Relaxed structures from a DFT study of Mg on Ga's site next to a vacancy of P in GaP (F-43m)

They can include metastable forms, forms that only their symmetry keeps from distorting, and reference structures, such as a clean host or a free molecule. Many lattices were held, and may come from another functional. Learned potentials proposed many of the starting structures, and made any amorphous part.

A supercell with the defect (107 Ga, 1 Mg and 107 P atoms, charge +1, net moment 1 μB), relaxed in HSE06:
215
Lattice="0 0 16.3558 0 16.3559 0 -16.3559 0 0" pbc="T T T"
Ga -8.18 2.725 0
Ga -2.718 2.755 0.008
Ga -5.451 5.454 0
Ga -13.622 8.177 -0.001
Ga -2.722 8.176 0.004
Ga -16.316 10.865 0.001
Ga -10.903 10.896 -0.001
Ga -13.591 13.59 0.001
Ga -5.481 16.348 0.008
Ga -10.902 16.351 0.004
P -4.094 1.368 1.341
P -14.983 12.257 1.301
P -14.974 1.369 1.399
P -9.541 1.366 1.362
P -12.263 4.093 1.367
P -6.816 4.09 1.358
P -1.361 4.106 1.365
P -14.991 6.819 1.363
P -9.54 6.814 1.363
P -4.092 6.816 1.362
P -12.268 9.542 1.363
P -6.819 9.537 1.367
P -1.363 9.539 1.363
P -4.095 12.248 1.399
P -9.545 12.265 1.363
P -12.266 14.993 1.363
P -6.832 14.991 1.365
Mg -0.083 13.715 2.641
Ga -8.191 0.003 2.732
Ga -10.891 2.738 2.729
Ga -5.467 2.741 2.74
Ga -0.003 2.754 2.723
Ga -13.629 5.458 2.727
Ga -8.179 5.454 2.728
Ga -2.729 5.465 2.732
Ga -16.353 8.182 2.729
Ga -10.906 8.18 2.723
Ga -5.464 8.165 2.728
Ga -13.647 10.921 2.703
Ga -8.184 10.903 2.727
Ga -10.908 13.627 2.729
Ga -5.48 13.633 2.723
Ga -13.592 -0.002 2.766
Ga -2.725 10.865 2.766
Ga -2.875 0.15 2.891
P -12.243 1.386 4.095
P -6.818 1.362 4.09
P -1.327 1.369 4.108
P -14.989 4.091 4.092
P -9.536 4.097 4.092
P -4.088 4.092 4.09
P -12.269 6.821 4.089
P -6.823 6.811 4.092
P -1.363 6.819 4.091
P -9.546 9.544 4.089
P -4.112 9.517 4.095
P -15 9.556 4.082
P -12.283 12.273 4.082
P -6.817 12.263 4.093
P -1.425 12.257 4.099
P -9.545 14.993 4.091
P -4.095 14.957 4.108
P -14.983 15.055 4.099
Ga -13.638 8.191 5.444
Ga -10.916 10.911 5.444
Ga -0.023 10.921 5.435
Ga -13.647 13.653 5.435
Ga -16.316 -0.001 5.491
Ga -10.903 0.001 5.459
Ga -5.466 0.01 5.467
Ga -13.624 2.729 5.458
Ga -8.181 2.731 5.457
Ga -2.736 2.74 5.467
Ga -10.906 5.459 5.453
Ga -5.457 5.455 5.457
Ga 0.001 5.458 5.453
Ga -8.185 8.18 5.453
Ga -2.727 8.177 5.459
Ga -5.455 10.898 5.458
Ga -8.184 13.629 5.453
Ga -2.725 13.59 5.49
P -14.987 1.386 6.84
P -9.539 1.366 6.818
P -4.087 1.361 6.819
P -12.265 4.095 6.817
P -6.815 4.089 6.818
P -1.358 4.093 6.818
P -14.993 6.82 6.812
P -9.543 6.817 6.816
P -4.091 6.813 6.818
P -12.271 9.545 6.811
P -6.821 9.539 6.817
P -1.363 9.542 6.814
P -14.999 12.273 6.799
P -9.546 12.267 6.812
P -4.112 12.261 6.839
P -12.267 14.993 6.814
P -6.819 14.988 6.818
P -1.363 14.993 6.816
Ga -13.622 0.001 8.179
Ga -8.18 0.004 8.181
Ga -16.353 2.738 8.191
Ga -10.903 2.73 8.179
Ga -5.455 2.729 8.181
Ga -13.629 5.459 8.175
Ga -8.181 5.455 8.179
Ga -2.73 5.454 8.181
Ga -10.908 8.182 8.174
Ga -5.456 8.177 8.179
Ga -0.003 8.18 8.176
Ga -13.637 10.911 8.165
Ga -8.185 10.903 8.176
Ga -2.727 10.896 8.179
Ga -16.353 13.627 8.173
Ga -10.906 13.632 8.176
Ga -5.464 13.627 8.191
Ga -2.722 16.351 8.18
P -12.263 1.366 9.543
P -6.814 1.363 9.543
P -1.364 1.366 9.54
P -14.99 4.097 9.545
P -9.54 4.09 9.542
P -4.089 4.088 9.543
P -12.266 6.817 9.538
P -6.816 6.814 9.542
P -1.363 6.814 9.542
P -14.993 9.544 9.535
P -9.543 9.54 9.539
P -4.091 9.537 9.543
P -12.269 12.267 9.535
P -6.823 12.264 9.545
P -1.363 12.265 9.536
P -14.991 14.992 9.536
P -9.54 14.993 9.542
P -4.092 14.994 9.54
Ga -16.35 0.003 10.89
Ga -10.9 0.004 10.902
Ga -5.451 0 10.902
Ga -13.624 2.731 10.9
Ga -8.178 2.728 10.904
Ga -2.726 2.725 10.902
Ga -16.354 5.453 10.902
Ga -10.903 5.455 10.901
Ga -5.454 5.452 10.904
Ga -13.629 8.18 10.897
Ga -8.181 8.177 10.901
Ga -2.73 8.174 10.902
Ga -10.906 10.903 10.897
Ga -5.457 10.898 10.9
Ga 0.001 10.903 10.897
Ga -13.629 13.629 10.897
Ga -8.179 13.628 10.902
Ga -2.729 13.624 10.89
P -1.361 14.991 12.249
P -14.992 1.362 12.263
P -9.538 1.363 12.268
P -4.089 1.363 12.268
P -12.264 4.089 12.266
P -6.813 4.087 12.268
P -1.367 4.09 12.266
P -14.99 6.811 12.259
P -9.54 6.814 12.265
P -4.089 6.812 12.268
P -12.265 9.539 12.261
P -6.815 9.538 12.266
P -1.358 9.537 12.262
P -14.989 12.263 12.264
P -9.536 12.264 12.259
P -4.088 12.266 12.263
P -12.263 14.988 12.262
P -6.816 14.997 12.266
Ga -13.614 0.01 13.616
Ga -8.18 0 13.63
Ga -16.341 2.741 13.615
Ga -10.9 2.729 13.627
Ga -5.452 2.726 13.63
Ga -13.624 5.455 13.625
Ga -8.178 5.452 13.628
Ga -2.726 5.454 13.631
Ga -16.353 8.165 13.618
Ga -10.903 8.177 13.625
Ga -5.455 8.174 13.627
Ga -13.624 10.898 13.627
Ga -8.181 10.898 13.624
Ga -2.736 10.889 13.615
Ga -10.891 13.627 13.618
Ga -5.467 13.615 13.615
Ga -0.003 13.633 13.602
Ga -2.718 16.348 13.601
P -12.263 1.361 14.994
P -6.813 1.363 14.992
P -1.385 1.367 14.988
P -14.992 4.092 14.994
P -9.538 4.088 14.992
P -4.089 4.087 14.992
P -12.263 6.813 14.99
P -6.814 6.812 14.992
P -1.364 6.816 14.99
P -14.986 9.517 14.969
P -9.539 9.537 14.99
P -4.087 9.537 14.994
P -1.327 12.248 14.987
P -12.242 12.261 14.97
P -6.818 12.266 14.994
P -14.973 14.957 14.987
P -9.541 14.994 14.99
P -4.094 15.014 14.988
Ga -16.191 0.149 16.206
Ga -2.876 13.465 16.206
Ga -13.615 2.74 16.346
Ga -5.466 10.889 16.346
Ga -16.35 5.465 16.353
Ga -10.901 5.454 16.352
Ga -8.18 8.174 16.352
Ga -8.191 13.624 16.352
